DFT-r2SCAN run on Pr₂VO₄(AsO₄) (space group I-4m2, tetragonal) finished: cell volume per atom = 14.7 Å³ per atom